When Ga2NiS4 in P-3m1 (at 300 K) is calculated with r2SCAN+rVV10, the third-order force as a percentage of the second-order force for classical thermal displacements is 17, the percentage contribution of four-phonon processes to the scattering of heat-carrying phonons is 5 and the coherences' conductivity κ_C as a percentage of total lattice thermal conductivity is 0.00.
We ran DFT-r2SCAN on MgCu2SiSe3S in Cm (at 600 K) and found that its third-order force as a percentage of the second-order force for classical thermal displacements is 29, its percentage contribution of four-phonon processes to the scattering of heat-carrying phonons is 23 and its coherences' conductivity κ_C as a percentage of total lattice thermal conductivity is 8.
We ran DFT-r2SCAN on ordered RuSb0.5As1.5 in Pm (at 600 K) and found that its third-order force as a percentage of the second-order force for classical thermal displacements is 18, its percentage contribution of four-phonon processes to the scattering of heat-carrying phonons is 10 and its coherences' conductivity κ_C as a percentage of total lattice thermal conductivity is 1.
We ran DFT-r2SCAN on Al2CS in P-4m2 (at 300 K) and found that its third-order force as a percentage of the second-order force for classical thermal displacements is 15, its percentage contribution of four-phonon processes to the scattering of heat-carrying phonons is 5 and its coherences' conductivity κ_C as a percentage of total lattice thermal conductivity is 0.00.
We ran r2SCAN+rVV10 on SmOBr in P4/nmm (at 600 K) and found that its third-order force as a percentage of the second-order force for classical thermal displacements is 20, its percentage contribution of four-phonon processes to the scattering of heat-carrying phonons is 14 and its coherences' conductivity κ_C as a percentage of total lattice thermal conductivity is 5.
When AgBi2RuO6 in R3 (at 300 K) is calculated with DFT-r2SCAN, the third-order force as a percentage of the second-order force for classical thermal displacements is 17, the percentage contribution of four-phonon processes to the scattering of heat-carrying phonons is 18 and the coherences' conductivity κ_C as a percentage of total lattice thermal conductivity is 42.
When SrCo2(PO4)2 in P-1 (at 600 K) is calculated with r2SCAN+U, the third-order force as a percentage of the second-order force for classical thermal displacements is 20, the percentage contribution of four-phonon processes to the scattering of heat-carrying phonons is 27 and the coherences' conductivity κ_C as a percentage of total lattice thermal conductivity is 39.
We ran r2SCAN+rVV10 on WOBr4 in I4 (at 600 K) and found that its third-order force as a percentage of the second-order force for classical thermal displacements is 23, its percentage contribution of four-phonon processes to the scattering of heat-carrying phonons is 33 and its coherences' conductivity κ_C as a percentage of total lattice thermal conductivity is 7.
We ran DFT-r2SCAN on Sr3Ge2B6O16 in P-1 (at 300 K) and found that its third-order force as a percentage of the second-order force for classical thermal displacements is 13, its percentage contribution of four-phonon processes to the scattering of heat-carrying phonons is 11 and its coherences' conductivity κ_C as a percentage of total lattice thermal conductivity is 11.
When GaNaO2 in R-3m (at 600 K) is calculated with DFT-r2SCAN, the third-order force as a percentage of the second-order force for classical thermal displacements is 23, the percentage contribution of four-phonon processes to the scattering of heat-carrying phonons is 11 and the coherences' conductivity κ_C as a percentage of total lattice thermal conductivity is 7.
We ran r2SCAN+rVV10 on BaTe2 in I4/mcm (at 300 K) and found that its third-order force as a percentage of the second-order force for classical thermal displacements is 23, its percentage contribution of four-phonon processes to the scattering of heat-carrying phonons is 10 and its coherences' conductivity κ_C as a percentage of total lattice thermal conductivity is 6.
When Nd4N2Se3 in C2/c (at 600 K) is calculated with DFT-r2SCAN, the third-order force as a percentage of the second-order force for classical thermal displacements is 23, the percentage contribution of four-phonon processes to the scattering of heat-carrying phonons is 18 and the coherences' conductivity κ_C as a percentage of total lattice thermal conductivity is 25.
When ZrRu2Ge in Fm-3m (at 300 K) is calculated with DFT-r2SCAN, the third-order force as a percentage of the second-order force for classical thermal displacements is 10, the percentage contribution of four-phonon processes to the scattering of heat-carrying phonons is 11 and the coherences' conductivity κ_C as a percentage of total lattice thermal conductivity is 1.
When Ti2FePtSb2 in I-42d (at 300 K) is calculated with DFT-r2SCAN, the third-order force as a percentage of the second-order force for classical thermal displacements is 13, the percentage contribution of four-phonon processes to the scattering of heat-carrying phonons is 3 and the coherences' conductivity κ_C as a percentage of total lattice thermal conductivity is 2.
When arsenopyrite-type RuSbS (at 300 K) is calculated with DFT-r2SCAN, the third-order force as a percentage of the second-order force for classical thermal displacements is 12, the percentage contribution of four-phonon processes to the scattering of heat-carrying phonons is 2 and the coherences' conductivity κ_C as a percentage of total lattice thermal conductivity is 0.00.
When SrSi2O5 in Cmce (at 300 K) is calculated with DFT-r2SCAN, the third-order force as a percentage of the second-order force for classical thermal displacements is 11, the percentage contribution of four-phonon processes to the scattering of heat-carrying phonons is 6 and the coherences' conductivity κ_C as a percentage of total lattice thermal conductivity is 8.
We ran DFT-r2SCAN on BaMo2O12P2 in P2_1/c (at 300 K) and found that its third-order force as a percentage of the second-order force for classical thermal displacements is 14, its percentage contribution of four-phonon processes to the scattering of heat-carrying phonons is 11 and its coherences' conductivity κ_C as a percentage of total lattice thermal conductivity is 14.
We ran r2SCAN+rVV10 on ordered Mg0.2Cd0.8Te in R3m (at 300 K) and found that its third-order force as a percentage of the second-order force for classical thermal displacements is 24, its percentage contribution of four-phonon processes to the scattering of heat-carrying phonons is 29 and its coherences' conductivity κ_C as a percentage of total lattice thermal conductivity is 2.
When TlBiPo2 in R-3m (at 300 K) is calculated with r2SCAN+rVV10, the third-order force as a percentage of the second-order force for classical thermal displacements is 28, the percentage contribution of four-phonon processes to the scattering of heat-carrying phonons is 17 and the coherences' conductivity κ_C as a percentage of total lattice thermal conductivity is 11.
We ran DFT-r2SCAN on Zr(PO4)F in C2/c (at 600 K) and found that its third-order force as a percentage of the second-order force for classical thermal displacements is 19, its percentage contribution of four-phonon processes to the scattering of heat-carrying phonons is 31 and its coherences' conductivity κ_C as a percentage of total lattice thermal conductivity is 22.
When CaRuO3 in Pnma (at 300 K) is calculated with DFT-r2SCAN, the third-order force as a percentage of the second-order force for classical thermal displacements is 17, the percentage contribution of four-phonon processes to the scattering of heat-carrying phonons is 8 and the coherences' conductivity κ_C as a percentage of total lattice thermal conductivity is 5.
When Sr6CaSnB6O18 in R-3 (at 600 K) is calculated with DFT-r2SCAN, the third-order force as a percentage of the second-order force for classical thermal displacements is 19, the percentage contribution of four-phonon processes to the scattering of heat-carrying phonons is 22 and the coherences' conductivity κ_C as a percentage of total lattice thermal conductivity is 51.
When Bi2CoRuO8 in Cmmm (at 300 K) is calculated with r2SCAN+U, the third-order force as a percentage of the second-order force for classical thermal displacements is 15, the percentage contribution of four-phonon processes to the scattering of heat-carrying phonons is 6 and the coherences' conductivity κ_C as a percentage of total lattice thermal conductivity is 2.
When Sc2Ba3O5Se in P4/mmm (at 600 K) is calculated with DFT-r2SCAN, the third-order force as a percentage of the second-order force for classical thermal displacements is 20, the percentage contribution of four-phonon processes to the scattering of heat-carrying phonons is 18 and the coherences' conductivity κ_C as a percentage of total lattice thermal conductivity is 18.